DFT results

Q: What does HSE give for CsRb2Br3 in P-3m1 (on the lattice of CsRb2Cl3)?
A: The mean nearest-neighbour distance is 3.367 Å and the ⟨d⟩ from the Br site to its 6 NNs is 3.392 Å.

Task: estimate the r²SCAN result for AuNi3 in Pm-3m (on the lattice of AuCu3).
Answer: mean nearest-neighbour distance 2.641 Å and ⟨d⟩ from the Ni site to its 12 NNs 2.641 Å

Q: What does r2SCAN+rVV10 give for orthorhombic CrAlS3 in Cmc2_1 (on the lattice of CrAlSe3)?
A: The mean nearest-neighbour distance is 2.320 Å and the average distance from the S site to its first coordination shell is 2.417 Å.

Task: estimate the HSE result for rhombohedral ordered ZnS0.2Te0.8 in R3m (+3.38% shear strain between [11-20] and [0001]).
Answer: mean nearest-neighbour distance 2.557 Å, shortest center-to-vertex distance in the Zn coordination polyhedron 2.349 Å and maximum first-shell bond length around zinc 2.657 Å

Q: What does GGA-PBEsol give for tetragonal Ti2AuZn in I4/mmm (on the lattice of Ti2PdZn)?
A: The mean nearest-neighbour distance is 2.711 Å and the ⟨d⟩ from the Au site to its 12 NNs is 2.760 Å.

Task: estimate the r²SCAN result for hexagonal HfTiCSb in P-6m2 (on the lattice of HfZrCSb).
Answer: mean nearest-neighbour distance 2.474 Å and ⟨d⟩ from the Ti site to its 3 NNs 2.266 Å

Q: What does r2SCAN+D3(BJ) give for Ti3Te2 in I4/mmm (on the lattice of Hf3Te2)?
A: The mean nearest-neighbour distance is 2.826 Å and the average distance from the Ti site to its first coordination shell is 3.126 Å.

Task: estimate the HSE06+D3 result for orthorhombic CuC2N3 in Cmcm (+2% biaxial strain in the (001) plane, other dimensions held).
Answer: mean nearest-neighbour distance 1.290 Å, shortest center-to-vertex distance in the N coordination polyhedron 1.163 Å and maximum first-shell bond length around nitrogen 1.280 Å

Task: estimate the r²SCAN result for Ba2ZnH6 in P-3m1 (+2.4% biaxial strain in the (0001) plane, other dimensions held).
Answer: mean nearest-neighbour distance 2.063 Å, shortest center-to-vertex distance in the Ba coordination polyhedron 2.741 Å and maximum first-shell bond length around barium 2.927 Å

Q: What does r²SCAN give for monoclinic Ge3Si6C in Cm (+3% uniaxial strain along [001], other dimensions held)?
A: The mean nearest-neighbour distance is 2.239 Å, the shortest center-to-vertex distance in the C coordination polyhedron is 2.033 Å and the maximum first-shell bond length around carbon is 2.183 Å.

Q: What does GGA-PBEsol give for rock-salt VC in Fm-3m (+1.12% shear strain between [110] and [001])?
A: The mean nearest-neighbour distance is 2.058 Å, the shortest center-to-vertex distance in the V coordination polyhedron is 2.058 Å and the maximum first-shell bond length around vanadium is 2.058 Å.

Q: What does r²SCAN give for hexagonal LuO in P6_3/mmc (on the lattice of ScO)?
A: The mean nearest-neighbour distance is 2.229 Å and the ⟨d⟩ from the Lu site to its 6 NNs is 2.229 Å.

Task: estimate the HSE06+D3 result for 1T-SnSe2 (+3.38% shear strain between [11-20] and [0001]).
Answer: mean nearest-neighbour distance 2.693 Å, shortest center-to-vertex distance in the Se coordination polyhedron 2.693 Å and maximum first-shell bond length around selenium 2.704 Å

Task: estimate the r²SCAN result for paramontroseite VO2 in Pnma (+1.8% shear strain between [001] and [100]).
Answer: mean nearest-neighbour distance 1.845 Å, shortest center-to-vertex distance in the O coordination polyhedron 1.833 Å and maximum first-shell bond length around oxygen 2.099 Å

Q: What does r2SCAN+rVV10 give for NbF4 in I4/mmm (+2% uniaxial strain along [100], other dimensions held)?
A: The mean nearest-neighbour distance is 1.945 Å, the shortest center-to-vertex distance in the F coordination polyhedron is 1.873 Å and the maximum first-shell bond length around fluorine is 2.075 Å.

Task: estimate the r²SCAN result for La2YO3 in P-3m1 (+2.4% biaxial strain in the (0001) plane, other dimensions held).
Answer: mean nearest-neighbour distance 2.474 Å, shortest center-to-vertex distance in the O coordination polyhedron 2.384 Å and maximum first-shell bond length around oxygen 2.753 Å

Q: What does HSE give for orthorhombic In5GaP4Sb2 in C222 (+1% uniaxial strain along [010], other dimensions held)?
A: The mean nearest-neighbour distance is 2.558 Å, the shortest center-to-vertex distance in the In coordination polyhedron is 2.583 Å and the maximum first-shell bond length around indium is 2.779 Å.

Task: estimate the r²SCAN result for monoclinic Ag3AsS2Te2 in C2 (on the lattice of Ag3SbS2Te2).
Answer: mean nearest-neighbour distance 2.488 Å and ⟨d⟩ from the As site to its 2 NNs 2.241 Å

Q: What does r²SCAN give for cubic LiLuC in F-43m (on the lattice of LiScC)?
A: The mean nearest-neighbour distance is 2.303 Å and the ⟨d⟩ from the Lu site to its 4 NNs is 2.303 Å.

Task: estimate the HSE result for orthorhombic In4AlPAs4 in Imm2 (+3% uniaxial strain along [100], other dimensions held).
Answer: mean nearest-neighbour distance 2.589 Å, shortest center-to-vertex distance in the As coordination polyhedron 2.509 Å and maximum first-shell bond length around arsenic 2.670 Å

Q: What does HSE06+D3 give for γ-InSe (+1.5% shear strain between [1-100] and [0001])?
A: The mean nearest-neighbour distance is 2.639 Å, the shortest center-to-vertex distance in the In coordination polyhedron is 2.638 Å and the maximum first-shell bond length around indium is 2.788 Å.

Q: What does r²SCAN give for tetragonal TiIrGeSi in P4mm (on the lattice of RuIrGeSi)?
A: The mean nearest-neighbour distance is 2.561 Å and the ⟨d⟩ from the Ti site to its 13 NNs is 2.753 Å.

Task: estimate the r²SCAN result for monoclinic V6C3N2 in C2/m (on the lattice of Ti6C3N2).
Answer: mean nearest-neighbour distance 1.983 Å and ⟨d⟩ from the V site to its 5 NNs 2.113 Å

Q: What does r²SCAN give for trigonal Ta4V2C3 in P3m1 (on the lattice of Ta4Nb2C3)?
A: The mean nearest-neighbour distance is 2.166 Å and the ⟨d⟩ from the V site to its 3 NNs is 2.109 Å.

Task: estimate the r²SCAN result for trigonal InAl2P2As in P3m1 (on the lattice of GaAl2P2As).
Answer: mean nearest-neighbour distance 2.344 Å and ⟨d⟩ from the In site to its 4 NNs 2.474 Å

Task: estimate the GGA-PBEsol result for monoclinic Y2O2S in C2/c (on the lattice of Bi2O2S).
Answer: mean nearest-neighbour distance 2.396 Å and ⟨d⟩ from the Y site to its 3 NNs 2.285 Å

Task: estimate the GGA-PBEsol result for Ti3NbCu2 in P4/mmm (on the lattice of Ti3NbPd2).
Answer: mean nearest-neighbour distance 2.723 Å and ⟨d⟩ from the Cu site to its 14 NNs 2.901 Å

Q: What does GGA-PBEsol give for tetragonal MgCu2GeTe4 in I-42m (on the lattice of MgCu2SiTe4)?
A: The mean nearest-neighbour distance is 2.569 Å and the ⟨d⟩ from the Ge site to its 4 NNs is 2.616 Å.

Task: estimate the r²SCAN result for orthorhombic CoPdAgIn in Pmmm (+4.5% shear strain between [001] and [010]).
Answer: mean nearest-neighbour distance 2.785 Å, shortest center-to-vertex distance in the Ag coordination polyhedron 2.785 Å and maximum first-shell bond length around silver 2.941 Å

Task: estimate the r²SCAN result for hexagonal SrHgO2 in P6_3/mmc (on the lattice of CaHgO2).
Answer: mean nearest-neighbour distance 2.037 Å and ⟨d⟩ from the Sr site to its 6 NNs 2.386 Å

Q: What does r²SCAN give for tetragonal CaCo2Si2 in I4/mmm (+3% uniaxial strain along [110], other dimensions held)?
A: The mean nearest-neighbour distance is 2.422 Å, the shortest center-to-vertex distance in the Co coordination polyhedron is 2.267 Å and the maximum first-shell bond length around cobalt is 2.267 Å.

Q: What does r²SCAN give for CuAuSn in R-3m (on the lattice of CuInSn)?
A: The mean nearest-neighbour distance is 2.687 Å and the ⟨d⟩ from the Au site to its 10 NNs is 2.951 Å.